Si(111)(2×2) + 3.9 H/nm², adsorbed on the bare adatom–rest-atom surface, 1.53 nm² cell; r²SCAN+rVV10 (remark: from a provisional projection); ⟨ICOHP⟩ of H–Si bonds, added H bound to 1 Si: -6.01 eV; mean BO(H–Si) by ICOBI, added H bonded to 1 Si: 0.91